DFT results

1. Si0.5Ge0.5(100)-(2×1), with one H on each dimer atom versus amorphous SiO2 with 4.1 OH per nm², initial uptake of tricarbonyl(trimethylenemethane)ruthenium with no inhibitor, P_prec = 10 Pa: transition-state theory on rev-vdW-DF2//r2SCAN+rVV10 (no better than guessing on published processes) (remark: this method missed its lab check on sticking probabilities; first steps on ideal surfaces, not a film's selectivity; one patch of a glass that a learned potential made; the reference surface relaxed to a lower form; the slab has a lower form; this approach missed its lab check on selectivity; uptake on H-terminated SiGe is rough) log10 of the uptake rate on H-terminated SiGe over that on SiO2 (150 °C) -8.7
2. the reaction CH3C(CH2)(O)C(CH2)CH2* + O* → CH3C(CH2)(O)C(CH)CH2* + OH* on Ru(10-11): r2SCAN+rVV10//rev-vdW-DF2 (remark: not checked against measurements) energy change of the surface reaction, each species adsorbed on its own 0.26 eV